Simulation summary

r2SCAN predicts that V_O in an amorphous-HfO2 stack between TiN(001) electrodes (interface 1, a-HfO2 side, 9.2 Å from the electrode's surface plane, site bonded to 3 Hf, 8.6×10¹³ /cm²) (remark: one site in one model; includes a wider rearrangement of the stack; a lone defect's would differ; not checked against measurements) has a formation energy at the Fermi energy of the electrode, using the O2 molecule as the chemical potential reference of 6.09 eV, a reaction energy for O scavenging from this site by the electrode, interstitial incorporation in its interior (negative = exothermic) of 7.68 eV, a ΔE(O at this site + existing V_N in electrode → O on the N site), negative if downhill of 1.46 eV and an energy cost of taking O from this site to the nearer interface (negative = energy gain) of 1.91 eV.
PBEsol predicts that Al_Zr in the TiN(001)/m-ZrO2(010)/TiN(001) stack (2.4 Å from the outermost electrode layer at interface 1, site with 1 N + 6 O nearest neighbours, areal density 9.2×10¹³ cm⁻²) (remark: one site in one model; not checked against measurements) has an E^f with the electron chemical potential at the electrode Fermi level, referred to elemental fcc Al and hcp Zr of 2.38 eV.